DFT results

1. Co at the Σ3 (112)[1-10] symmetric tilt grain boundary in fcc Ir, substituting for Ir, 1.38 solute atoms per nm²: r²SCAN + Landauer transport (remark: this method missed its lab check on pure metals' clean boundaries; what a magnetic solute adds depends strongly on the functional; may not be converged) spin-up specific resistance 1.31 fΩ m², spin-down specific resistance 1.22 fΩ m²